First-principles data

According to HSE06, Zr<sub>2</sub>PdAuGa<sub>2</sub> in P3m1 (ordered P3m1 structure with 50% unlike-atom pairs) has a theoretical band gap of 0.00 eV.
At the HISS level, Pd2NiSn4 in R-3m (+4.5% uniaxial strain along [1-100]) shows a density of states within about 0.2 eV of the Fermi level of 0.272 states/eV per atom, an energy relative to the unstrained cell of 7.485 meV/atom and a uniaxial stress, positive in tension of 2.830 GPa.
According to EAM (force field), FeCo<sub>3</sub>Ni<sub>3</sub> in R3m has a bulk modulus of 169 GPa.
At the B1WC level, ordered Ga<sub>0.5</sub>Al<sub>0.5</sub>Se in P-6m2 (constrained to the GaAlTe<sub>2</sub> lattice) shows a theoretical smallest direct gap of 1.022 eV.
According to HSE06, La8AsP3Sb4 in I4/mmm has a formation energy of -1.58 eV/atom.
At the HSE06 level, SrPtTeO6 in P312 (remark: doubtful) shows a hole mass (harmonic mean over directions) of 3.572 m_e.
According to PBEsol, Hf<sub>2</sub>Co<sub>6</sub>B in Fm-3m (+1.5% (001) biaxial strain) has a density of 11.52 g/cm³, a mean distance to the nearest neighbour of 2.098 Å, a shortest distance from B to its first shell of neighbours of 1.931 Å, a longest distance from B to its first shell of neighbours of 1.957 Å and a strain normal to the (001) plane of -1.427 %.
According to r²SCAN, NiCu9 in Cm (-3% uniaxial strain along [001], other dimensions held) has a density of states within about 0.2 eV of the Fermi level of 0.353 states/eV per atom, an energy relative to the unstrained cell of 8.534 meV/atom and a uniaxial stress, positive in tension of -7.684 GPa.